| compound | space group | system | functional | remark | result |
|---|---|---|---|---|---|
| Si2H6 decomposition (Si2H6* → 2 SiH3*) on Si-terminated (111) C54-TiSi2 predosed with 10.3 CH3 per nm² | - | surface cell area 1.36 nm² | harmonic transition-state theory on optB88-vdW//rev-vdW-DF2 | the same calculation in rev-vdW-DF2 missed its lab check on clean surfaces' barriers; the layer has a lower arrangement that the search missed; the barrier may be too high, as the path starts above the reactants' lowest state; the surface itself rearranges; the program warned about an electronic state; counts from the reactant's rearranged layer; the top may be too high, as its layer is in a higher form than the reactant's; may include a further rebuilding of the surface; the barrier may be too low, as DFT didn't follow the whole path | decadic logarithm of the reactive sticking coefficient at 300 °C in the absence of blocking by the layer -26.2 |
| 4H-SiC | P63mc | Al-for-C substitution, 4H polytype, Al on the hexagonal C site and relaxed off it, q = +3, 2 unpaired electrons, resembling an interstitial next to a vacancy | PBEsol | its small supercell probably lowers the symmetry; from a small supercell, whose images affect the defect strongly | interatomic distance between Al and the closest of the carbon atoms neighboring it or its unrelaxed position 2.01 angstrom; k_stretch(Al–C) for the C closest to Al among those adjacent to it or to its initial site 7.1 eV/Å²; d(Al–C) for the 2nd–3rd closest C neighboring Al or its starting site 2.03 angstrom; k_stretch(Al–C) for the 2nd–3rd nearest C neighbouring Al or its starting site 5.4 eV/Å²; d(Al–Si) for the 2 closest Si neighboring Al or its starting site 2.26 angstrom; longitudinal force constant between Al and each of the 2 nearest Si atoms neighboring it or its starting site 11.6 eV/Å² |